Compound; System; Method; Remark; Isotropic HFCC of ⁶⁷Zn [MHz]; Smallest-magnitude principal component of the zinc-67 hyperfine interaction [MHz]; Intermediate-magnitude principal value of the ⁶⁷Zn hyperfine tensor [MHz]; Principal value of A(⁶⁷Zn) with the largest magnitude [MHz]
a-Ga-Zn-O (cation ratio Ga:Zn = 1:5); "Zn atom (neighbours O at 2.01, 2.07 and 2.11 Å; H at 1.70 Å; nearest metal Zn at 2.61 Å; 1.7 Å from the defect) at an O vacancy holding one H (charge 0; as H on metal; the missing O was bonded to 4 Zn; nearest metals Zn at 1.7 Å, Zn at 2.1 Å, Zn at 2.2 Å, Zn at 2.7 Å and Ga at 3.2 Å)"; LAK on r2SCAN geometries; "not checked against measurements; a learned potential made the glass; it may ionize in a larger cell; the isotropic part lacks core polarization; this form is never the stable one in HSE06"; 101; 94.0; 96.0; 113
a-In-Zn-O (cation ratio In:Zn = 1:3); "Zn atom (neighbours O at 1.89, 1.90 and 1.95 Å; H at 1.74 Å; nearest metal Zn at 2.70 Å; 1.74 Å from the defect) at interstitial H (charge 0; as H on metal; nearest metals Zn at 1.7 Å, Zn at 1.9 Å, In at 2.1 Å, In at 2.7 Å and Zn at 3.1 Å)"; DFT-r2SCAN; "a learned potential made the glass; the structure isn't a minimum in HSE06; the isotropic part lacks core polarization; this form is never the stable one in HSE06"; -30.9; -15.7; -34.2; -42.8
low-density amorphous InGaZnO4 (5.24 g/cm³); "Zn atom (neighbours O at 1.88, 1.88 and 2.07 Å; H at 1.64 Å; nearest metal Zn at 2.78 Å; 1.64 Å from the defect) at an O vacancy holding two H (charge +1; as two H on metals; the missing O was bonded to 2 Ga and 2 Zn; nearest metals Ga at 1.8 Å, Zn at 2.1 Å, Ga at 2.7 Å, Zn at 3.0 Å and Zn at 3.6 Å)"; LAK on r2SCAN geometries; "a learned potential made the glass; the structure isn't a minimum in HSE06; the isotropic part lacks core polarization; this form is never the stable one in HSE06"; -54.7; -25.3; -58.8; -79.9
amorphous In-Ga-Zn oxide (In:Ga:Zn = 1:1:2); "Zn atom (neighbours O at 1.99, 2.08, 2.13 and 2.23 Å; H at 1.74 Å; nearest metal In at 3.02 Å; 1.74 Å from the defect) at an O vacancy holding one H (charge 0; as H on metal; the missing O was bonded to 1 In and 3 Zn; nearest metals Zn at 1.7 Å, In at 1.9 Å, Zn at 2.1 Å, Zn at 2.6 Å and Zn at 3.5 Å)"; HSE06 on r2SCAN geometries; "not checked against measurements; a learned potential made the glass; it may ionize in a larger cell; the isotropic part lacks core polarization; this form is never the stable one in HSE06"; 72.0; 69.0; 69.5; 77.6
amorphous In-Ga-Zn oxide (In:Ga:Zn = 5:1:6); "Zn atom (neighbours O at 1.94, 1.97 and 2.07 Å; H at 1.67 Å; nearest metal Zn at 2.65 Å; 1.67 Å from the defect) at interstitial H (charge 0; as H on metal; nearest metals Zn at 1.7 Å, Zn at 1.7 Å, In at 3.0 Å, Ga at 3.3 Å and Zn at 3.7 Å)"; HSE06 on r2SCAN geometries; "a learned potential made the glass; the structure isn't a minimum in HSE06; the isotropic part lacks core polarization; this form is never the stable one in HSE06"; 1.5; -1.8; -13.6; 20.0
a-In-Zn-O (cation ratio In:Zn = 2:1); "Zn atom (neighbours O at 1.90, 1.94, 1.95 and 2.07 Å; nearest metal In at 2.97 Å; 4.34 Å from the defect) at interstitial H (charge 0; as H on metal; nearest metals Zn at 1.7 Å, In at 2.1 Å, Zn at 3.0 Å, Zn at 3.3 Å and In at 3.4 Å)"; DFT-r2SCAN; "a learned potential made the glass; the structure isn't a minimum in HSE06; the isotropic part lacks core polarization; this form is never the stable one in HSE06"; -0.8; -3.1; -4.8; 5.5
a-Ga-Zn-O (cation ratio Ga:Zn = 1:1); "Zn atom (neighbours O at 1.92, 1.93 and 2.00 Å; H at 1.67 Å; nearest metal Zn at 2.69 Å; 1.67 Å from the defect) at interstitial H (charge 0; as H on metal; nearest metals Zn at 1.7 Å, Zn at 1.9 Å, Ga at 3.1 Å, Zn at 3.4 Å and Ga at 3.6 Å)"; HSE06 on r2SCAN geometries; "a learned potential made the glass; the structure isn't a minimum in HSE06; the isotropic part lacks core polarization; this form is never the stable one in HSE06"; 36.8; 21.5; 29.2; 59.8
a-In–Ga–Zn–O with cation ratio In:Ga:Zn = 1:3:6; "Zn atom (neighbours O at 1.91, 1.96, 1.98 and 2.01 Å; nearest metal Zn at 2.86 Å; 3.26 Å from the defect) at interstitial H (charge 0; as H on metal; nearest metals Ga at 1.8 Å, Ga at 2.5 Å, Zn at 2.7 Å, Zn at 3.1 Å and Zn at 3.3 Å)"; HSE06 on r2SCAN geometries; "a learned potential made the glass; the isotropic part lacks core polarization; this form is never the stable one in HSE06"; -6.4; -5.7; -6.4; -7.1
a-In–Ga–Zn–O with cation ratio In:Ga:Zn = 1:3:2; "Zn atom (neighbours O at 1.89, 1.90 and 1.94 Å; nearest metal Zn at 2.94 Å; 1.88 Å from the defect) at an O vacancy (charge +1; the missing O was bonded to 1 In, 1 Ga and 2 Zn; nearest metals Ga at 1.6 Å, Zn at 1.9 Å, Zn at 2.3 Å, In at 2.7 Å and Ga at 3.5 Å)"; HSE06 on r2SCAN geometries; "not checked against measurements; a learned potential made the glass; the isotropic part lacks core polarization; this form is never the stable one in HSE06"; 25.3; 17.9; 21.4; 36.5
a-In-Zn-O (cation ratio In:Zn = 1:2); "Zn atom (neighbours O at 1.94, 1.97, 2.00 and 2.14 Å; H at 1.97 Å; nearest metal Zn at 2.86 Å; 1.97 Å from the defect) at interstitial H (charge 0; as H on metal; nearest metals Zn at 1.8 Å, Zn at 2.0 Å, In at 2.2 Å, Zn at 3.1 Å and Zn at 3.1 Å)"; HSE06 on r2SCAN geometries; "a learned potential made the glass; the structure isn't a minimum in HSE06; the isotropic part lacks core polarization; this form is never the stable one in HSE06"; -35.9; -31.6; -34.8; -41.5
a-In-Zn-O (cation ratio In:Zn = 1:1); "Zn atom (neighbours O at 1.96, 2.02 and 2.04 Å; nearest metal Zn at 2.78 Å; 1.72 Å from the defect) with the most spin in its sphere at an O vacancy (charge +1; the missing O was bonded to 1 In and 2 Zn; nearest metals Zn at 1.7 Å, Zn at 1.9 Å, In at 2.4 Å, In at 3.4 Å and Zn at 3.6 Å)"; DFT-r2SCAN; "not checked against measurements; a learned potential made the glass; it may ionize in a larger cell; the isotropic part lacks core polarization; this form is never the stable one in HSE06"; 375; 365; 365; 396
a-In-Zn-O (cation ratio In:Zn = 1:5); "Zn atom (neighbours O at 1.89, 1.94 and 1.97 Å; nearest metal Zn at 3.00 Å; 2.28 Å from the defect) at an O vacancy (charge +1; the missing O was bonded to 1 In and 3 Zn; nearest metals Zn at 2.0 Å, In at 2.0 Å, Zn at 2.3 Å, Zn at 2.4 Å and Zn at 3.6 Å)"; HSE06 on r2SCAN geometries; "not checked against measurements; a learned potential made the glass; the isotropic part lacks core polarization; this form is never the stable one in HSE06"; 25.8; 22.9; 23.6; 30.9
a-In–Ga–Zn–O with cation ratio In:Ga:Zn = 5:1:3; "Zn atom (neighbours O at 1.96, 1.96 and 2.01 Å; nearest metal Zn at 2.65 Å; 1.84 Å from the defect) with the most spin in its sphere at an O vacancy (charge +1; the missing O was bonded to 3 In and 1 Zn; nearest metals Zn at 1.8 Å, In at 2.1 Å, In at 2.2 Å, In at 2.8 Å and Zn at 3.0 Å)"; DFT-r2SCAN; "not checked against measurements; a learned potential made the glass; it may ionize in a larger cell; the isotropic part lacks core polarization; this form is never the stable one in HSE06"; 239; 231; 233; 253
amorphous Ga-Zn oxide (Ga:Zn = 1:2); "Zn atom (neighbours O at 1.90, 1.92 and 1.93 Å; nearest metal Zn at 2.94 Å; 2.36 Å from the defect) at an O vacancy (charge +1; the missing O was bonded to 4 Zn; nearest metals Zn at 1.8 Å, Zn at 2.4 Å, Zn at 2.5 Å, Zn at 2.5 Å and Ga at 3.2 Å)"; DFT-r2SCAN; "not checked against measurements; a learned potential made the glass; the isotropic part lacks core polarization; this form is never the stable one in HSE06"; 29.2; 23.0; 25.8; 38.9
a-In–Ga–Zn–O with cation ratio In:Ga:Zn = 2:1:3; "Zn atom (neighbours O at 1.89, 1.96 and 2.16 Å; H at 1.69 Å; nearest metal Ga at 2.64 Å; 1.69 Å from the defect) at an O vacancy holding one H (charge 0; as H on metal; the missing O was bonded to 2 In, 1 Ga and 1 Zn; nearest metals Zn at 2.1 Å, In at 2.2 Å, In at 2.2 Å, Ga at 2.2 Å and Zn at 3.4 Å)"; HSE06 on r2SCAN geometries; "not checked against measurements; a learned potential made the glass; the isotropic part lacks core polarization; this form is never the stable one in HSE06"; 41.0; 37.4; 38.4; 47.3
amorphous In-Ga-Zn oxide (In:Ga:Zn = 1:2:1); "Zn atom (neighbours O at 1.90, 1.94 and 1.99 Å; nearest metal Zn at 2.91 Å; 1.95 Å from the defect) at an O vacancy holding one H (charge 0; as H on metal; the missing O was bonded to 2 In, 1 Ga and 1 Zn; nearest metals In at 1.7 Å, Zn at 1.9 Å, Ga at 2.5 Å, In at 2.7 Å and Zn at 3.9 Å)"; DFT-r2SCAN; "not checked against measurements; a learned potential made the glass; the isotropic part lacks core polarization; this form is never the stable one in HSE06"; 183; 173; 176; 200